Calculated properties

Crystal & System & Functional & Remark & Distance from Ag to its nearest atom [Å] \\
\hline
amorphous Zn₂SiO₄ with one added Ag atom & charge -1, mean over cells' lowest sites & r²SCAN & this method missed its lab check; a learned potential made the glass & 2.25 \\
excess Ag atom dissolved in methylated organosilicate (SiCOH), one –CH3 per Si & charge +1, mean over cells' lowest sites & r²SCAN & this method missed its lab check; the glass is a bond-switching model & 2.26 \\